Simulation summary

Formula	Space group	Theory	Result
CsLuTe₂	No. 194	r2SCAN+rVV10	net magnetic moment μ 0.00 μ_B/atom
CsInI2	Amm2	evGW0 from PBE	smallest direct gap from eigenvalue self-consistent GW0 4.39 eV